DFT results

HSE06 hybrid DFT gives P on Si's site next to vanadium (V, which isn't a vacancy) on Si's site in 4H-SiC (P63mc) (4H polytype, charge 0, spin 1, on the quasi-cubic site of Si and the quasi-cubic site of Si, about C1 symmetry, nucleus: Si with 4 C at 1.85 to 1.90 Å, 3.09 Å from the atom with the most spin) (remark: the isotropic part lacks core polarization) a Si-29 contact hyperfine constant of -15.2 MHz and a b(²⁹Si) (A∥ = a + 2b) of -1.08 MHz.

optB88-vdW//rev-vdW-DF2 gives the reaction Ti(N(CH3)2)3(Cp)* + H* → Ti(N(CH3)2)2(Cp)* + HN(CH3)2* on Si/Ti-terminated C54-TiSi2(131) (axes a < b < c) (remark: this method puts whole depositions too far uphill; an adsorbate's ring lies on the surface, and has nearly left its metal) a Δ_rE for separately adsorbed species of -2.37 eV.

LAK ΔSCF on r2SCAN geometries gives a Ti atom (bonded to 1 H at 2.04 Å, 3 N at 2.07 to 2.10 Å and 2 O at 2.16 to 2.38 Å; bonded to the added H; in the electrode's outer plane that the polarization points away from) at H on O's site (1.2 Å outside the electrode's outer plane that the polarization points away from) in a stack of TiN(111)/o-Hf0.5Zr0.5O2/TiN(111) capacitor with 5.6 excess O atoms/nm² (remark: atoms' shifts narrowly missed their lab check; one small model of the interface; the oxide has a head-to-head domain wall) a Fermi-level-referenced Ti 2p3/2 binding energy (calibrated with one measured line) of 454.56 eV and a Ti 2p core-level shift relative to the mean binding energy inside the defect-free electrode of -0.46 eV.

PW6B95-D3(BJ)//ωB97X-D3(BJ) predicts that the protonolysis reaction IrF6(g) + H2O2(g) → Ir(OOH)F5(g) + HF(g) (remark: the same calculation in ωB97M-V missed its lab check on activation energies; strong spin-orbit coupling is left out) has an activation enthalpy ΔH‡ at 298 K (quartet pathway, relative to isolated reactants) of 3.4 kJ/mol.

ωB97M-V/SMD//B3LYP-D4 gives the aqueous cleavage of the Si-N bond of Si(NH2)2F-N(SiH3)2 (a cluster model of silicon nitride) by water (helped by NH3) (3 further explicit waters, etchant at 1 mol/L, associative path) (remark: this method missed its lab check; the change with temperature is unreliable; probably overstates the barrier, as another protonated group would leave first; ωB97M-V's Si-N barriers are far below those from measured etch rates) a ΔG‡ at 80 °C (maximum rise in G from the reactants or any prior minimum) of 76.7 kJ/mol and a log10 of the Eyring rate constant per bond (s⁻¹) at 80 °C and 1 M etchant of 1.5.

r2SCAN+rVV10 gives the reaction Te-O + NH3 → Te-NH2 + H-O of one molecule with one Te-O bond in TeO2 with an amorphous structure (at a typical Te–O–Te linkage of 123°, breaking bond 2.03 Å, target Te bonded to 4 O, leaving O to 2 Te) (remark: a learned potential made the glass; the attacked bond doesn't fully break; the search may have missed a lower form) a computed zone-center band gap of the reacted supercell of 2.84 eV.

HSE06 on r2SCAN geometries gives a Zn atom (bonded to 4 O at 1.97 to 2.05 Å) in In-Zn-O in the amorphous phase (In:Zn at. ratio 2:1) (pristine, quenched model 4) (remark: such values missed their lab check; a learned potential made the glass; the sign means little, as η is near 1) a ⁶⁷Zn C_Q of 14.2 MHz.

ωB97M-V//ωB97X-D3(BJ) predicts that the gas-phase dissociation Co(SiH3)(CO)3⁺ (rearranged) → Co(SiH3)(CO)2⁺ (rearranged) + CO (remark: not checked against measurements; unsure, as CCSD(T) disagrees; the double hybrid and the other functionals disagree) has an E_diss at 0 K of 1.03 eV.

r2SCAN ΔSCF on r2SCAN+rVV10 geometries gives an O atom (in a molecule with no bond to the surface; bonded to C; accepting an H bond from O) of intact adsorbed CF3COOH on OH- and H-passivated Si(100)-2×1 (one of each per dimer, OH lining one side of the row and H the other) (adsorption density 0.85 nm⁻²) (remark: the surface is metastable, as it has a lower form; at best metastable, as a reacted form is lower; less sure, as electrons probably drifted into a level that the hole pulls down) an O 1s binding energy (referenced to the vacuum level of the adsorbate-free surface, calibrated to one measured line) of 537.41 eV.

r2SCAN meta-GGA gives the V_W–S complex in WC (P-6m2) (remark: not checked against measurements) a log10 of the vacancy concentration per host atom required to trap 50% of the S at 100 °C of -74.8, a log10 of the vacancy concentration per host atom required to trap 50% of the S at 400 °C of -41.7 and a log10 of the vacancy concentration per host atom required to trap 50% of the S at 800 °C of -26.3.

r2SCAN meta-GGA gives a Ga atom (bonded to 5 O; 3.89 Å from the defect) at an O vacancy with one H 2.8 Å away (charge -1; as H on metal; the missing O was bonded to 2 In and 2 Ga; the metals nearest to the vacant site are In at 1.8 Å, Ga at 1.9 Å, In at 2.2 Å, Ga at 2.5 Å and Ga at 3.6 Å) in In-Ga-O in the amorphous phase (In:Ga at. ratio 2:1) (remark: such values missed their lab check; a learned potential made the glass; metals trap two of the electrons, and in HSE06 such forms are almost never as stable as charge +1; includes a lasting rearrangement of the glass) a nuclear quadrupole coupling constant C_Q of ⁷¹Ga of -16.7 MHz and an asymmetry parameter of the nuclear quadrupole interaction of 0.38.

RPBE predicts that Ga diffusion along the (11-21)[1-100] symmetric tilt grain boundary in hcp Ru (remark: the same calculation in r2SCAN missed its lab check) has an excess energy of Ga on a substitutional site over the most favorable Ga configuration there of 0.00 eV and an excess energy of the Ga_Ru–V_Ru defect complex over the most favorable Ga state there of 1.60 eV.

HSE06 + one-dimensional multiphonon theory predicts that the H_i-N_O associate in β-Ga2O3 (3-fold Ga-coordinated O site, mean distance 1.91 Å, total magnetic moment 1 μB for q = +3 and 0 μB for q = +2, metastable configuration for q = +2) (remark: the pair isn't bound at some charges; other routes probably dominate; depends on where the coupling is taken; such values missed their lab check badly, and real capture can be far faster) has an electron trapping cross-section at 300 K, direct multiphonon mechanism, trap charge +3 before capture of 1.7e-16 cm², an electron trapping cross-section at 150 K, direct multiphonon mechanism, trap charge +3 before capture of 1.3e-16 cm², an electron trapping cross-section at 450 K, direct multiphonon mechanism, trap charge +3 before capture of 2.6e-16 cm², a direct multiphonon electron capture coefficient at 300 K for the defect in charge state +3 of 3.9e-09 cm³/s and an E_a of the electron capture cross section around 300 K, defect initially in charge state +3 of 0.02 eV.

BEEF-vdW on rev-vdW-DF2 geometries gives an ordered monolayer of the phosphonic acid C12H24F3O3P (R-PO(OH)2 → RPO3H* + H*, R = 12,12,12-trifluorododecyl, H* on a surface anion) on clean GaN(10-10) (remark: this kind of calculation missed its lab check; at one density or more, protons moved, so the layer isn't quite the equation's product) a molecular areal density of lowest energy per molecule (candidates 2.43, 3.04 and 4.06) of 3.04 molecules/nm².

r2SCAN meta-GGA gives ZrN (Fm-3m) (in tension along [111], other stresses relaxed) a minimum eigenvalue of the acoustic tensor at 15% tensile strain of 61.8 GPa and a minimum eigenvalue of the acoustic tensor at 17.5% tensile strain of 37.8 GPa.

rev-vdW-DF2//r2SCAN+rVV10 predicts that a neutral Al atom on Si's site in clean Si(001)-2×1, strained by +3.0% in its plane (2.51 nm² cell) (remark: r2SCAN+rVV10 missed its lab check; a bare dimer is flat rather than buckled in some state; a structure isn't fully relaxed; on this stretched face a flat dimer may be lower; the reference has a trapped carrier, so it depends on that one's depth) has a segregation energy from layer 9 to the surface layer, negative if favorable of -1.16 eV, an E_seg(9→3), inter-row site, negative = favourable of -0.54 eV and a fourth-layer segregation energy between the dimer rows, referenced to the ninth layer, negative if favourable of -0.32 eV.

r2SCAN with a full core hole predicts that an O atom (neighbours Ga at 1.88 Å (which has 4 O), Zn at 1.93 Å (4 O), Zn at 2.09 Å (4 O), Zn at 2.10 Å (4 O); 1.54 Å from the defect) at an O vacancy (charge +2; the missing O was bonded to 1 Ga and 3 Zn; nearest metals Zn at 1.8 Å, Zn at 2.1 Å, Zn at 2.3 Å, Ga at 2.5 Å and Zn at 3.2 Å) in Ga-Zn-O in the amorphous phase (Ga:Zn at. ratio 1:5) (remark: such values missed their lab check; a learned potential made the glass) has an O K-edge onset energy relative to that of the same atom in the defect-free cell of 0.31 eV and an O K-edge XAS centroid shift vs. the same atom in the defect-free structure of 0.02 eV.

r2SCAN+rVV10//rev-vdW-DF2 predicts that cyclo[C(CH2O)CHCHCHCH]* → cyclo[C(CHO)CHCHCHCH]* + H* on Ir(100) (remark: the same calculation in rev-vdW-DF2 missed its lab check) has a forward activation barrier from the adsorbed reactant of 0.76 eV.

r2SCAN meta-GGA predicts that the V_C–F complex in VC (Fm-3m) (F adjacent to 6 V and 12 C) (remark: run without spin, though r2SCAN would give the crystal moments) has a QTAIM atomic charge q(F) of -0.87 e and a fluorine atomic volume V from Bader partitioning of 9.4 Å^3.

HISS predicts that the H_i-C_Si associate in quartz (SiO2) (P3221) (spin-polarized, total moment 1 μB at charge state 0 and 0 μB at charge state -1, not the lowest-energy structure but a metastable one at charge state -1) (remark: it has rearranged away from the named sites; one charge is never the lowest (negative U); such values missed their lab check) has a Franck-Condon photoionization energy for electron release from charge -1 of 4.09 eV and a vertical PL energy, valence band hole captured by the defect at q = -1 of 4.89 eV.

HSE06 on r2SCAN geometries predicts that an O atom (bonded to 1 Ga and 2 Zn at 1.80 to 1.94 Å) in amorphous Ga-Zn oxide (Ga:Zn = 2:1) (defect-free, quenched sample 6) (remark: such values missed their lab check; a learned potential made the glass) has a ¹⁷O C_Q of 5.99 MHz.

PBEsol on r2SCAN+rVV10 geometries predicts that a free-standing (001) film of 2 cation layers cut from tetragonal (P42/nmc) ZrO2 (indexed on a 3.6 × 3.6 × 5.2 Å cell, with 2 H2O taken up on each face per 26 Å² cell) (remark: the same calculation in r2SCAN+rVV10 missed its lab check; it may have no barrier to the lower form; only metastable) has an E_surf (mean of both faces, relative to the crystal and free H2O at 0 K) of -0.12 J/m^2 and an integral adsorption energy per H2O, starting from the uncovered film (negative for exothermic uptake) of -1.102 eV.

B3LYP-D4/C-PCM with no outer waters predicts that [Sn(C6H4O2)(OH)4]²⁻ in aqueous solution (octahedral, singlet, ligand bound by 2 phenolic O; ligand, in any protonation state: catecholate) has an O–H bond length of the H with the most positive partial charge of 0.969 Å, a ZPVE of 359.1 kJ/mol and a Sn coordination number of 6.

DFT (PBEsol) gives a 3-atom Al cluster on β-Si3N4(10-10) with 4.5 NH2 and 4.5 NH per nm² (most stable cluster geometry obtained, surface reaction not included) (remark: the same calculation in r2SCAN+rVV10 missed its lab check; the flat form isn't level) an energy per atom relative to the bulk metal of 1.55 eV and a cluster binding energy per atom with respect to atoms in vacuum (> 0 if bound) of 2.26 eV.

HSE06 ΔSCF on r2SCAN geometries predicts that a Ga atom (with a share of the trapped electrons; neighbours O at 1.90, 1.91 and 1.96 Å; nearest metal Zn at 2.47 Å; 1.47 Å from the defect) at an O vacancy holding one H (charge -1; as H on metal; the missing O was bonded to 1 In, 1 Ga and 1 Zn; nearest metals Ga at 1.5 Å, Zn at 1.7 Å, In at 2.3 Å, Zn at 3.0 Å and Zn at 3.3 Å) in amorphous InGaZnO4 of low density (5.24 g/cm³) (remark: not checked against measurements; a learned potential made the glass; it may ionize in a larger cell; metals trap two of the electrons, and in HSE06 such forms are almost never as stable as charge +1; without the cell's charged background, about 0.2 eV higher per unit of positive charge) has a Ga 2p binding energy relative to the average for gallium in the defect-free film of -0.76 eV.

rev-vdW-DF2//r2SCAN+rVV10 predicts that the reaction O-H* + SiBr4 → O-SiBr3* + HBr (first ligand exchange) on hydroxylated m-HfO2(-111) with 2.3 terminal and 2.3 bridging OH per nm² (slab area 1.31 nm² per cell) (remark: not checked against measurements) has an E(pre-reaction complex) − E(surface) − E(gas-phase reactant) of -1.35 eV, a final-state energy with the by-product desorbed, referenced to the isolated reactants (best site found) of -1.11 eV and a net energy change for adsorption plus surface reaction, starting from separated reactants and excluding product desorption of -0.71 eV.

ωB97X-D3(BJ) predicts that the transition state for the gas-phase ligand-exchange reaction WO(CH3)Cl3 + Al(CH3)3 → WO(CH3)2Cl2 + Al(CH3)2Cl (step 2 of the 2-step path with 2S+1 = 1) has an Al–Cl distance (bond formed in the reaction) of 2.17 Å and a Mayer bond order (MBO) of the Al–Cl bond created during the reaction of 0.90.

HISS predicts that Cl at an interstitial site in amorphous In-Ga-Zn oxide (In:Ga:Zn = 2:2:1 at. ratio) (remark: a learned potential made the glass; not checked against measurements; a lower hop is often missed; one hop doesn't show how mobile it is) has a standard deviation across sites of the lowest single-hop activation energy of Cl, charge -1 of 0.52 eV.

HSE06 on r2SCAN geometries predicts that an O atom (bonded to 1 In and 2 Ga; 2.56 Å from the defect) at an O vacancy holding one H (charge +1; as H on metal; the missing O was bonded to 1 In, 1 Ga and 1 Zn; nearest metals In at 1.7 Å, Zn at 2.1 Å, Ga at 2.4 Å, In at 3.2 Å and In at 3.4 Å) in amorphous In-Ga-Zn oxide (In:Ga:Zn = 2:3:1) (remark: such values missed their lab check; a learned potential made the glass; includes a lasting rearrangement of the glass) has a ¹⁷O C_Q of 6.10 MHz.

r2SCAN meta-GGA gives a Zn atom (bonded to 4 O; 2.97 Å from the defect) at interstitial H (charge +1; as a hydroxyl; nearest metals Zn at 2.4 Å, Zn at 2.5 Å, Zn at 2.5 Å, Zn at 2.6 Å and Zn at 2.6 Å) in In-Zn-O in the amorphous phase (In:Zn at. ratio 1:5) (remark: not checked against measurements; a learned potential made the glass; includes a lasting rearrangement of the glass; without the cell's charged background, about 0.2 eV higher per unit of positive charge; with the core hole its sign may differ) a Zn 1s binding energy shift in the initial-state approximation, relative to the Zn mean in the pristine film of -0.54 eV and a change in the atom's initial-state Zn 1s binding energy on introducing the defect of -0.02 eV.

r2SCAN+rVV10//rev-vdW-DF2 gives CH3OH* dissociation to CH2OH* + H* on PF3/Rh(111) with 3.0 PF3 species/nm² (cell cross-section 1.01 nm^2) (remark: the same calculation in rev-vdW-DF2 missed its lab check on clean surfaces' barriers; any barrier to entering the layer is left out; the slab's lower magnetic state isn't used) an E_a,app (from the gas-phase reactant) of -0.31 eV.

r2SCAN meta-GGA gives an O atom (bonded to 1 Ga and 3 Zn at 1.89 to 2.09 Å) (the 3rd highest in coupling of 3 such) in amorphous Ga-Zn oxide (Ga:Zn = 1:2) (defect-free, quenched sample 5) (remark: such values missed their lab check; a learned potential made the glass) a ¹⁷O C_Q of -1.04 MHz and an asymmetry parameter of the nuclear quadrupole interaction of 0.83.